DFT results

* the reaction AlCpCl* → Al(Cp)* + Cl* on Al/Cu-terminated θ-CuAl2(101): RPBE//rev-vdW-DF2 (remark: the top lies below the separated reactants or products) activation barrier relative to the adsorbed reactant -0.04 eV
* decomposition of surface-bound HCHO to surface-bound CH2 and O on Ir(111) with 2.9 coadsorbed CH2CHCH2 per nm², supercell area of 1.03 nm²: rev-vdW-DF2 (remark: this method missed its lab check on clean surfaces' barriers) activation barrier relative to the adsorbed reactant 1.04 eV, transition-state energy relative to the separately adsorbed products 1.29 eV, change in transition-state energy from the clean surface, with both energies relative to the gas 0.09 eV
* the reaction CH3N(CH3)CH2CH(O)N(CH3)CH3* → CH3N(CH3)CH2CHN(CH3)CH3* + O* on Co(0001): rev-vdW-DF2 (remark: this method missed its lab check) activation barrier relative to the adsorbed reactant 0.58 eV
* reaction Ni(dmap)2* → Ni(dmap)* + dmap* on Ni/Si-terminated NiSi(111) precovered with 2.6 Si per nm², 1.54 nm² cell, dmap: 1-dimethylamino-2-propoxide: RPBE//rev-vdW-DF2 (remark: the path may rise further; only an estimate, as no saddle converged) activation barrier relative to the adsorbed reactant 0.55 eV, transition-state energy relative to the gas-phase reactant 0.25 eV
* the reaction Si2H6* → SiH3SiH2* + H* on Ni-terminated δ-Ni2Si(100) (axes b < a < c) precovered with 2.9 PF3 per nm², 1.05 nm² cell: rev-vdW-DF2 (remark: this method missed its lab check on clean surfaces' barriers; the layer rearranges into a higher form than its reference, and a lower one may exist; it may split as it lands) activation barrier relative to the adsorbed reactant 0.02 eV
* reaction OH* → H* + O* on Si-terminated IrSi(011) (axes b < a < c) precovered with 15.3 Si per nm², supercell area of 1.57 nm²: optB88-vdW//rev-vdW-DF2 (remark: the same calculation in rev-vdW-DF2 missed its lab check on clean surfaces' barriers; the barrier may be too high, as the path starts above the reactants' lowest state; the surface itself rearranges; the layer is metastable) activation barrier relative to the adsorbed reactant 0.77 eV, change in transition-state energy from the clean surface, with both energies relative to the gas -0.86 eV
* surface reaction HCOOH(ads) → HCO(ads) + OH(ads) on PF3-covered Rh(111) (3.0 PF3 per nm²), supercell area of 1.01 nm²: rev-vdW-DF2 (remark: this method missed its lab check on clean surfaces' barriers; the barrier may be too high, as the path starts above the reactants' lowest state) activation barrier relative to the adsorbed reactant 0.60 eV, transition-state energy relative to the separately adsorbed products 0.59 eV
* the reaction CHCHCCHC* → CHCHCCC* + H* on Co/Si-terminated CoSi2(110): RPBE//rev-vdW-DF2 activation barrier relative to the adsorbed reactant 1.19 eV
* the reaction CH3CCHC* → CH2CCHC* + H* on Sc/Si-terminated ScSi(010) (axes c < a < b): optB88-vdW//rev-vdW-DF2 (remark: the same calculation in rev-vdW-DF2 missed its lab check) activation barrier relative to the adsorbed reactant 1.15 eV
* elementary step CH2C(C)C(C)CH2* → CH2C(C)CC* + CH2* on RuAl(110) with mixed Al/Ru termination: rev-vdW-DF2 (remark: this method missed its lab check) activation barrier relative to the adsorbed reactant 1.36 eV
* reaction N2* → 2 N* on Al-terminated D023-ZrAl3(110): rev-vdW-DF2 (remark: this method missed its lab check) activation barrier relative to the adsorbed reactant 0.29 eV, transition-state energy relative to the gas-phase reactant -0.46 eV
* the reaction Ru(CO)5* → Ru(CO)4* + CO* on Ru(0001) precovered with 7.5 CO per nm², 1.59 nm² cell: optB88-vdW//rev-vdW-DF2 (remark: the same calculation in rev-vdW-DF2 missed its lab check on clean surfaces' barriers; a ligand is bound by another atom than usual; an adsorbed state may be short-lived; the saddle has no imaginary mode on a rigid slab) activation barrier relative to the adsorbed reactant 0.29 eV
* Al(CH2CHCH2)(C2H5)2* → Al(CH2CHCH2)(C2H5)* + C2H5* on Al-terminated Ni2Al3(10-11): rev-vdW-DF2 (remark: this method missed its lab check; the barrier may be too low, as DFT didn't follow the whole path) activation barrier relative to the adsorbed reactant 0.26 eV, transition-state energy relative to the gas-phase reactant -2.07 eV
* surface reaction WO2Cl2* → WOCl2* + O* on silicon-terminated tetragonal WSi2(112) precovered with 4.8 CH3/nm², supercell area of 1.24 nm²: rev-vdW-DF2 (remark: this method missed its lab check on clean surfaces' barriers; the surface itself rearranges; the layer rearranges into a higher form than its reference, and a lower one may exist; the saddle has no imaginary mode on a rigid slab) activation barrier relative to the adsorbed reactant 0.20 eV
* *CH3C(CH2)NH → *CH2C(CH2)NH + *H on the Hf/N-terminated HfN(100) facet: optB88-vdW//rev-vdW-DF2 (remark: the same calculation in rev-vdW-DF2 missed its lab check) activation barrier relative to the adsorbed reactant 1.12 eV
* reaction SiH3CH3* → CH3* + SiH3* on Si-terminated Mo3Si(110) precovered with 7.4 CH3 per nm², supercell area of 1.35 nm²: RPBE//rev-vdW-DF2 (remark: the layer rearranges into a higher form than its reference, and a lower one may exist; the layer has a lower arrangement that the search missed; the reactant is unbound in this method, so this means little) activation barrier relative to the adsorbed reactant 1.07 eV
* TiSi2(131) surface step CH2CHCH(ad) → CHCHCH(ad) + H(ad) (Strukturbericht C54, Si/Ti-terminated, cell edges a < b < c): rev-vdW-DF2 (remark: this method missed its lab check) activation barrier relative to the adsorbed reactant 0.68 eV
* Si2H6* → SiH3SiH2* + H* on Co/Si-terminated CoSi(100) with 4.3 preadsorbed PF3 per nm², supercell area of 1.17 nm²: r²SCAN+rVV10//rev-vdW-DF2 (remark: the same calculation in rev-vdW-DF2 missed its lab check on clean surfaces' barriers; the slab's lower magnetic state isn't used) activation barrier relative to the adsorbed reactant 0.11 eV, transition-state energy relative to the separately adsorbed products 0.26 eV, transition-state energy relative to the gas-phase reactant -1.19 eV, change in transition-state energy from the clean surface, with both energies relative to the gas 1.27 eV
* reaction Rh(CH2CHCH2)(CO)2* → Rh(CH2CHCH2)(CO)* + CO* on Si-terminated MnP-type RhSi(011) (axes b < a < c) precovered with 3.8 CH2CHCH2 per nm², supercell area of 1.58 nm²: RPBE//rev-vdW-DF2 (remark: the layer has a lower arrangement that the search missed; the layer rearranges into a higher form than its reference, and a lower one may exist; the reactant is unbound in this method, so this means little) activation barrier relative to the adsorbed reactant 0.24 eV
* reaction NiCp(NO)* → Ni(NO)* + (Cp)* on Ni(111): rev-vdW-DF2 (remark: this method missed its lab check; only an estimate, as no saddle converged) activation barrier relative to the adsorbed reactant 0.59 eV, transition-state energy relative to the gas-phase reactant -1.59 eV
* Si2H6* → SiH3SiH2* + H* over RuSi(110) in the CsCl structure type, Ru/Si-terminated, carrying 3.1 PF3/nm², supercell area of 0.97 nm²: optB88-vdW//rev-vdW-DF2 (remark: the same calculation in rev-vdW-DF2 missed its lab check on clean surfaces' barriers; an adsorbate has partly split; it may split as it lands) activation barrier relative to the adsorbed reactant 0.81 eV
* reaction NiCp(NO)* → Ni(NO)* + (Cp)* on Al/Ni-terminated NiAl(110) precovered with 4.3 C2H5 per nm², supercell area of 0.94 nm²: r²SCAN+rVV10//rev-vdW-DF2 (remark: the same calculation in rev-vdW-DF2 missed its lab check on clean surfaces' barriers; the layer rearranges into a higher form than its reference, and a lower one may exist; a lower path may have been missed; only an estimate, as no saddle converged) activation barrier relative to the adsorbed reactant 2.50 eV, transition-state energy relative to the gas-phase reactant 0.03 eV
* decomposition of the MoBr adsorbate to Mo and Br adatoms on molybdenum (111): r²SCAN+rVV10//rev-vdW-DF2 (remark: the same calculation in rev-vdW-DF2 missed its lab check; only an estimate, as no saddle converged) activation barrier relative to the adsorbed reactant 0.33 eV
* SiH3Cl(ads) → SiH2Cl(ads) + H(ads) on MoSi2(112) (tetragonal, Si termination, Cl precoverage 8.1 nm⁻²), supercell area of 1.24 nm²: rev-vdW-DF2 (remark: this method missed its lab check on clean surfaces' barriers; the surface itself rearranges; the layer has a lower arrangement that the search missed; the layer rearranges into a higher form than its reference, and a lower one may exist; may include a further rebuilding of the surface) activation barrier relative to the adsorbed reactant 1.76 eV